| compound | system | functional | remark | result |
|---|---|---|---|---|
| the gas-phase protolysis SiH(CH3)(NH2)2 + NH3 → SiH(NH2)3 + CH4 | - | ωB97M-V//ωB97X-D3(BJ) | - | Δ_rH(298 K) -70.0 kJ/mol; free enthalpy of reaction Δ_rG at 100 °C and 1 bar -62.2 kJ/mol; free enthalpy of reaction Δ_rG at 200 °C and 1 bar -60.1 kJ/mol; free enthalpy of reaction Δ_rG at 300 °C and 1 bar -57.9 kJ/mol; free enthalpy of reaction Δ_rG at 400 °C and 1 bar -55.8 kJ/mol |
| gas-phase abstraction SiH(N(CH3)2)3 + CH3 → Si(N(CH3)2)3 + CH4 | - | PBE0-D3(BJ)//ωB97X-D3(BJ) | - | Δ_rH(298 K) -51.7 kJ/mol |
| HfFI3 + HI → HfI4 + HF (gas-phase protonolysis) | - | ωB97M-V//ωB97X-D3(BJ) | this method missed its lab check on transition metals' reaction enthalpies | Δ_rH(298 K) 43.8 kJ/mol; free enthalpy of reaction Δ_rG at 100 °C and 1 bar 53.3 kJ/mol; free enthalpy of reaction Δ_rG at 200 °C and 1 bar 56.4 kJ/mol; free enthalpy of reaction Δ_rG at 300 °C and 1 bar 59.5 kJ/mol; free enthalpy of reaction Δ_rG at 400 °C and 1 bar 62.8 kJ/mol |
| gas-phase protolysis Ni(acac)2 + HN(CH3)2 → Ni(N(CH3)2)(acac) + Hacac | Hacac: acetylacetone (enol), acac: acetylacetonate | PW6B95-D3(BJ)//ωB97X-D3(BJ) | the same calculation in ωB97M-V missed its lab check on transition metals' reaction enthalpies; a ground state's spin is unsure | Δ_rH(298 K) 109.3 kJ/mol |
| gas-phase reaction Ru(cyclo[CHCHCHCHN])(EtCp) + Si(OH)3(Si(OH)3) → Ru(Si(OH)3)(EtCp) + Si(OH)3(cyclo[NCHCHCHCH]) | second reactant: a molecular model of an oxygen vacancy, which is an Si-Si bond; surface modeled: silica | PW6B95-D3(BJ)//ωB97X-D3(BJ) | not checked against measurements; the new group bends back onto the metal, which a surface may not allow | Δ_rH(298 K) 139.6 kJ/mol |
| homogeneous gas reaction in which TaH(CH3)2Cl2 and AlH3 swap ligands to yield TaH2(CH3)Cl2 and AlH2(CH3) | - | PW6B95-D3(BJ)//ωB97X-D3(BJ) | not checked against measurements | Δ_rH(298 K) 4.3 kJ/mol |
| gas-phase ligand exchange TiHCpCl2 + BH3 → TiH2CpCl + BH2Cl | - | r2SCAN-D4//ωB97X-D3(BJ) | not checked against measurements | Δ_rH(298 K) 99.0 kJ/mol |
| the gas-phase protolysis Mo((CH3)3CN)2(N(CH3)2)2 + HCOOH → Mo((CH3)3CN)2(N(CH3)2)(HCOO) + HN(CH3)2 | - | r2SCAN-D4//ωB97X-D3(BJ) | the same calculation in ωB97M-V missed its lab check on transition metals' reaction enthalpies | Δ_rH(298 K) -44.6 kJ/mol |
| gas-phase oxidative addition RhCp(CO) + PH3 → RhH(PH2)Cp(CO) | - | r2SCAN-D4//ωB97X-D3(BJ) | the same calculation in ωB97M-V missed its lab check on transition metals' reaction enthalpies | Δ_rH(298 K) -192.7 kJ/mol |
| the gas-phase ligand exchange Ni(CH3)Cl + Al(CH3)3 → Ni(CH3)2 + Al(CH3)2Cl | - | r2SCAN-D4//ωB97X-D3(BJ) | not checked against measurements; a ground state's spin is unsure | Δ_rH(298 K) -8.4 kJ/mol |
| the gas-phase insertion RuCl2(CO)3 + SiF2 → Ru(SiClF2)Cl(CO)3 | - | r2SCAN-D4//ωB97X-D3(BJ) | the same calculation in ωB97M-V missed its lab check on transition metals' reaction enthalpies | Δ_rH(298 K) -294.4 kJ/mol |
| gas-phase oxidative addition Mo(EtCp)2 + H2O → MoH(EtCp)2(OH) | - | PBE0-D3(BJ)//ωB97X-D3(BJ) | the same calculation in ωB97M-V missed its lab check on transition metals' reaction enthalpies | Δ_rH(298 K) -83.8 kJ/mol |